First-principles data

LDA run on GaIn₃PSbAs₂ (Pm) finished: mixing energy relative to In₃GaPAs₃ and In₃GaPSb₃ in the Pmm2 structure = 12.56 meV/atom